Calculated properties

Crystal	Space group	System	Theory	Remark	Result
Nb3W3Mo	Cm, #8	Cr at the W position (CrW) (site 1 of 3), 1 of 12 replaced	DFT (PBEsol)	-	density of states within about 0.4 eV of the Fermi energy 0.613 states/eV per atom
Ta4NbC5	I4/m, #87	-	SevenNet-l3i5 (machine-learned potential)	-	G_Hill 159.2 GPa; VRH Young's modulus 409.7 GPa; elastic stiffness constant C11 610.8 GPa; elastic stiffness constant C12 200.6 GPa; elastic stiffness constant C13 151.5 GPa; elastic stiffness constant C33 658.8 GPa
VMo4(001)	C2/m, #12	10.7 Å thick film	HSE03	doubtful: it includes the strain energy of another functional's geometry	surface formation energy 3.43 J m-2
tetradymite-type Sb2SeTe2	R-3m	Al substituting for Sb, 1 in 14	optB88-vdW	doubtful: it includes the strain energy of another functional's geometry	substitution energy -0.99 eV
CoCu3Al6(11-20)	P3m1, #156	6.1 Å thick film	WC	-	density of states within about 0.2 eV of the Fermi energy 0.402 states/eV per atom
B2 PdCu	Pm-3m	Ga substituting for Cu, 3.7% Ga	DFT (r2SCAN)	-	unit-cell edge length a 2.981 Å; mean distance between the dopant and its 8 nearest neighbours 2.559 Å; change in cell volume per atom 0.136 %
Ag3Cu2Al3(11-20)	R3m, #160	5.7 Å thick film	BEEF-vdW	-	E_vac − E_F 4.36 eV
Ba2SeTe	Pmmn, #59	-	SCAN	-	formation enthalpy -2.18 eV/atom